r²SCAN+D3(BJ)-ATM run on orthorhombic BaY2O4 (barium yttrium oxide) [Cmcm], Cl_O defect (next to 2 Y), 1-in-16 replacement finished: substitution energy E_sub = 3.27 eV
LDA run on HgTeSe2, Sb_Se defect in a sheet, 1-in-24 replacement (remark: doubtful: it includes the strain energy of another functional's geometry) finished: substitution energy E_sub = 1.58 eV
PBEsol run on triclinic K2N2F [P-1], C_N defect, 1-in-14 replacement (remark: doubtful: the cell isn't fully relaxed) finished: electronic density of states near the Fermi level (within about 0.4 eV) = 0.353 states/eV per atom
HSE06 run on trigonal Ta10Ge7 (tantalum germanide) [P-31m] (remark: doubtful: it includes the strain energy of another functional's geometry) finished: ΔE_f = -0.41 eV per atom